DFT results

- Ga3In2Sb6Tl in Pmm2: PET-OMat-S (machine-learned potential) lowest optical phonon at the zone centre (negative if imaginary) 24.93 cm⁻¹
- MnNi2S6Sn in Cm, +1.5% (001) biaxial strain: rev-vdW-DF2 lattice constant a 6.291 Å, lattice constant b 10.74 Å, lattice constant c 5.794 Å, density 4.639 g/cm³, mean distance to the nearest neighbour 2.223 Å, shortest distance from S to its first shell of neighbours 2.079 Å